RhRuAs2 (Pmn21, #31) | PBEsol | formation energy -0.43 eV/atom
CdPtBa (F-43m, #216) | r2SCAN+rVV10 | volume 29.8 Å³/atom
AlSi (I4/mmm, #139) | r2SCAN | magnetic moment 0.00 μB/atom
CrVC (P4/nmm, #129) | r2SCAN | magnetic moment 0.00 μB/atom
(100) Mn3NiMg4O8 surface (C222, #21) | r2SCAN+U | surface energy 0.95 J/m2
RuMn3N (P-4m2, #115) | PBEsol | density 8.76 g/cm³ | energy above competing phases 98 meV/atom | states at Fermi level 0.91 per eV per atom
Ir3Sc3SiP2 (P-62m, #189) | r2SCAN | formation energy -1.36 eV/atom
Ni2CoMn2 (C2/m, #12) | r2SCAN | largest atomic moment 3.47 μB | magnetisation 0.00 T | size of the spin polarisation at Fermi level 0.00 % | lead of parallel spins over the best other order -46 meV per magnetic atom